Computed values

Task: estimate the DFT-r2SCAN result for F4 Li1 Lu1 (space group P-42c).
Answer: bulk modulus 93 GPa
Experimentally, F4 Li1 Lu1 (scheelite, I41/a) has a bulk modulus of 85 GPa (298 K, Birch-Murnaghan fit, synchrotron powder XRD).

Q: What does r²SCAN+rVV10 give for As4 Br1 Pr3 Sr2 (space group P6₃/mmc) (temperature: 300)?
A: The share of the heat-carrying phonons' scattering that is by four-phonon collisions at 300 K by the Boltzmann equation in r2SCAN is 18.0 % and the free path beyond which half of the heat is carried at 300 K by the Boltzmann equation in r2SCAN is 18.2 nm.

Q: What does DFT-r2SCAN give for Co7 Cu1 Fe8(110) (space group Pm-3m)?
A: The surface energy is 2.54 J/m².

Q: What does DFT-r2SCAN give for Ba1 O8 Re2 (space group P31m)?
A: The calculated band gap is 4.57 eV.

Q: What does DFT-r2SCAN give for the (111) surface of CuAlAs2 (space group P-421m) (remark: may be polar)?
A: The surface energy is 0.66 J/m².

Q: What does DFT-r2SCAN give for Ba2ScHfO6 (space group Fm-3m)?
A: The largest atomic moment is 0.17 μB, the magnetisation is 0.08 T, the size of the spin polarisation at Fermi level is 99 % and the lead of parallel spins over the best other order is 7 meV per magnetic atom.

Task: estimate the r²SCAN+rVV10 result for Ba4Pt (space group Cmmm).
Answer: energy of formation -0.43 eV per atom

Q: What does r²SCAN+U, for one domain at 0 K give for LiNbO3-type FeScO₃?
A: The size of the longitudinal piezoelectric coefficient d along c is 5.2 pC/N.

Task: estimate the DFT-r2SCAN result for K4 Ni3 P8 Si12 (space group Pm-3n).
Answer: calculated band gap 0.44 eV

Q: What does Boltzmann equation in r²SCAN+U give for Cu2O3 (space group Fdd2) (temperature: 300, grain: 50)?
A: The mean lattice thermal conductivity at 300 K by the Boltzmann equation in r2SCAN+U is 29.42 W/(m K), the lattice thermal conductivity in its worst direction at 300 K by the Boltzmann equation in r2SCAN+U is 18.09 W/(m K), the ratio of the best direction's lattice thermal conductivity to the worst's at 300 K by the Boltzmann equation in r2SCAN+U is 2.15, the mean width of the phonons, as a share of their frequency, at 300 K by the Boltzmann equation in r2SCAN+U is 0.55 %, the share of the lattice thermal conductivity that is tunnelling between modes at 300 K by the Boltzmann equation in r2SCAN+U is 1.73 % and the mean lattice thermal conductivity in r2SCAN+U at 300 K in grains of 50 nm is 10.9 W/(m K).

Q: What does DFT-r2SCAN give for Hf3Ag (space group Pm-3m)?
A: The energy of formation is 0.14 eV per atom.

Q: What does strained cells' levels (r²SCAN, without spin-orbit coupling) give for Mo1 Te2 (space group P6₃/mmc)?
A: The holes' deformation potential is 4.3 eV.